Computed values

BaTiS3 (C2/m) | PET-OMAD-S (machine-learned potential) | E_f: -1.74 eV/atom